DFT-r2SCAN predicts that an O atom (bonded to 3 In and 1 Zn; to 3 In without the defect; 3.37 Å from the defect) at interstitial H (charge -1; as a hydroxyl; nearest metals In at 2.5 Å, In at 2.7 Å, Zn at 2.7 Å, In at 2.8 Å and Ga at 3.0 Å) in amorphous In-Ga-Zn-O (In:Ga:Zn = 2:1:1) (remark: not checked against measurements; a learned potential made the glass; metals trap two of the electrons, and in HSE06 such forms are almost never as stable as charge +1; includes a lasting rearrangement of the glass; without the cell's charged background, about 0.2 eV higher per unit of positive charge; with the core hole its sign may differ) has an initial-state O 1s binding energy relative to the average for oxygen in the defect-free film of -0.13 eV and a change in the atom's initial-state O 1s binding energy on introducing the defect of 0.20 eV.

DFT-r2SCAN predicts that an O atom (bonded to 2 In and 1 Zn; 4.00 Å from the defect) at interstitial H (charge -1; as a hydroxyl; nearest metals Zn at 2.5 Å, In at 2.7 Å, In at 2.7 Å, Ga at 2.9 Å and Ga at 3.6 Å) in amorphous InGaZnO4 of low density (4.75 g/cm³) (remark: not checked against measurements; a learned potential made the glass; it may ionize in a larger cell; metals trap two of the electrons, and in HSE06 such forms are almost never as stable as charge +1; without the cell's charged background, about 0.2 eV higher per unit of positive charge; with the core hole its sign may differ) has an initial-state O 1s binding energy relative to the average for oxygen in the defect-free film of -0.48 eV and a change in the atom's initial-state O 1s binding energy on introducing the defect of -0.02 eV.

DFT-r2SCAN predicts that an O atom (bonded to 2 In and 2 Zn; to 2 In and 1 Zn without the defect; 3.01 Å from the defect) at interstitial H (charge -1; as a hydroxyl; nearest metals Ga at 2.5 Å, In at 2.7 Å, Ga at 2.8 Å, In at 3.0 Å and Zn at 3.1 Å) in amorphous In-Ga-Zn-O (In:Ga:Zn = 1:1:2) (remark: not checked against measurements; a learned potential made the glass; the structure isn't a minimum in HSE06; metals trap two of the electrons, and in HSE06 such forms are almost never as stable as charge +1; includes a lasting rearrangement of the glass; without the cell's charged background, about 0.2 eV higher per unit of positive charge; with the core hole its sign may differ) has an initial-state O 1s binding energy relative to the average for oxygen in the defect-free film of -0.09 eV and a change in the atom's initial-state O 1s binding energy on introducing the defect of 0.20 eV.

DFT-r2SCAN gives an O atom (bonded to 3 In; to 3 In and 1 Zn without the defect; 3.19 Å from the defect) at interstitial H (charge -1; as H on metal; nearest metals In at 1.8 Å, Ga at 2.4 Å, Zn at 2.6 Å, Zn at 2.7 Å and Ga at 3.3 Å) in amorphous In-Ga-Zn oxide (In:Ga:Zn = 1:1:4) (remark: not checked against measurements; a learned potential made the glass; usually not the lowest form at this charge; without the cell's charged background, about 0.2 eV higher per unit of positive charge; with the core hole its sign may differ) an initial-state O 1s binding energy relative to the average for oxygen in the defect-free film of -0.13 eV and a change in the atom's initial-state O 1s binding energy on introducing the defect of -0.33 eV.

DFT-r2SCAN predicts that an O atom (bonded to 2 In and 2 Zn; 3.67 Å from the defect) (the lower in shift of 2 such) at interstitial H (charge -1; as H on metal; nearest metals Zn at 1.6 Å, In at 2.0 Å, Zn at 2.8 Å, Zn at 3.5 Å and Zn at 3.6 Å) in amorphous In-Ga-Zn oxide (In:Ga:Zn = 2:1:2) (remark: not checked against measurements; a learned potential made the glass; usually not the lowest form at this charge; without the cell's charged background, about 0.2 eV higher per unit of positive charge; with the core hole its sign may differ) has an initial-state O 1s binding energy relative to the average for oxygen in the defect-free film of 0.12 eV and a change in the atom's initial-state O 1s binding energy on introducing the defect of 0.04 eV.

DFT-r2SCAN gives an O atom (bonded to 2 In and 1 Ga; 3.28 Å from the defect) at an O vacancy holding one H (charge -1; as H on metal; the missing O was bonded to 2 In and 1 Ga; nearest metals In at 1.8 Å, In at 2.1 Å, Ga at 2.1 Å, In at 3.7 Å and Ga at 3.7 Å) in amorphous In-Ga oxide (In:Ga = 1:1) (remark: not checked against measurements; a learned potential made the glass; metals trap two of the electrons, and in HSE06 such forms are almost never as stable as charge +1; without the cell's charged background, about 0.2 eV higher per unit of positive charge; with the core hole its sign may differ) an initial-state O 1s binding energy relative to the average for oxygen in the defect-free film of -0.20 eV and a change in the atom's initial-state O 1s binding energy on introducing the defect of 0.42 eV.

DFT-r2SCAN gives an O atom (bonded to 3 In; 1.81 Å from the defect) at interstitial H (charge -1; as a hydroxyl; nearest metals In at 2.6 Å, In at 2.7 Å, In at 3.0 Å, In at 3.2 Å and In at 3.2 Å) in glassy In2O3 (remark: not checked against measurements; a learned potential made the glass; it may ionize in a larger cell; metals trap two of the electrons, and in HSE06 such forms are almost never as stable as charge +1; includes a lasting rearrangement of the glass; without the cell's charged background, about 0.2 eV higher per unit of positive charge; with the core hole its sign may differ) an initial-state O 1s binding energy relative to the average for oxygen in the defect-free film of 0.07 eV and a change in the atom's initial-state O 1s binding energy on introducing the defect of 0.47 eV.

DFT-r2SCAN predicts that an O atom (bonded to 2 In and 2 Zn; 3.37 Å from the defect) at interstitial H (charge -1; as a hydroxyl; nearest metals Zn at 2.4 Å, Ga at 2.5 Å, Zn at 2.6 Å, In at 2.8 Å and In at 3.0 Å) in amorphous In-Ga-Zn-O (In:Ga:Zn = 5:1:6) (remark: not checked against measurements; a learned potential made the glass; it may ionize in a larger cell; metals trap two of the electrons, and in HSE06 such forms are almost never as stable as charge +1; without the cell's charged background, about 0.2 eV higher per unit of positive charge; with the core hole its sign may differ) has an initial-state O 1s binding energy relative to the average for oxygen in the defect-free film of 0.20 eV and a change in the atom's initial-state O 1s binding energy on introducing the defect of -0.27 eV.

DFT-r2SCAN predicts that an O atom (bonded to 2 Ga and 2 Zn; 2.91 Å from the defect) at interstitial H (charge -1; as a hydroxyl; nearest metals Ga at 2.4 Å, Zn at 2.4 Å, Ga at 2.7 Å, Ga at 2.9 Å and Ga at 2.9 Å) in amorphous gallium zinc oxide with an atomic Ga:Zn ratio of 2:1 (remark: not checked against measurements; a learned potential made the glass; metals trap two of the electrons, and in HSE06 such forms are almost never as stable as charge +1; includes a lasting rearrangement of the glass; without the cell's charged background, about 0.2 eV higher per unit of positive charge; with the core hole its sign may differ) has an initial-state O 1s binding energy relative to the average for oxygen in the defect-free film of 0.60 eV and a change in the atom's initial-state O 1s binding energy on introducing the defect of 0.27 eV.

DFT-r2SCAN predicts that an O atom (bonded to 4 Zn; 3.18 Å from the defect) at an O vacancy (charge 0; the missing O was bonded to 1 Ga and 2 Zn; nearest metals Ga at 1.6 Å, Zn at 1.7 Å, Zn at 2.4 Å, Zn at 2.8 Å and Zn at 2.8 Å) in amorphous gallium zinc oxide with an atomic Ga:Zn ratio of 1:5 (remark: not checked against measurements; a learned potential made the glass; with the core hole its sign may differ) has an initial-state O 1s binding energy relative to the average for oxygen in the defect-free film of -0.34 eV and a change in the atom's initial-state O 1s binding energy on introducing the defect of -0.09 eV.

DFT-r2SCAN predicts that an O atom (bonded to 2 In and 1 Ga; to 3 In and 1 Ga without the defect; 1.93 Å from the defect) at an O vacancy (charge +2; the missing O was bonded to 3 In and 1 Ga; nearest metals Ga at 1.9 Å, In at 2.3 Å, In at 2.5 Å, In at 2.5 Å and In at 3.4 Å) in amorphous indium gallium oxide with an atomic In:Ga ratio of 3:1 (remark: not checked against measurements; a learned potential made the glass; includes a lasting rearrangement of the glass; without the cell's charged background, about 0.2 eV higher per unit of positive charge; with the core hole its sign may differ) has an initial-state O 1s binding energy relative to the average for oxygen in the defect-free film of -0.01 eV and a change in the atom's initial-state O 1s binding energy on introducing the defect of -0.21 eV.

DFT-r2SCAN predicts that interstitial H (charge -1) in amorphous In-Ga-Zn-O (In:Ga:Zn = 3:1:1) (remark: not checked against measurements; a learned potential made the glass; without the cell's charged background, about 0.2 eV higher per unit of positive charge; with the core hole its sign may differ; most sites include a lasting rearrangement of the glass; most sites probably have a lower form) has an initial-state O 1s core-electron binding energy shift (ΔCEBE) from the same atoms in the defect-free host, averaged over O within 4 Å of the defect, mean of 16 sites sampled of -0.13 eV, a ΔBE(O 1s) (initial state, with defect minus without for the same atoms, mean over O at r ≤ 4 Å from the defect, min over 16 sites) of -0.27 eV and a defect-induced change in the average initial-state 1s binding energy of the same oxygen atoms within 4 Å of the defect (maximum across 16 sites) of -0.03 eV.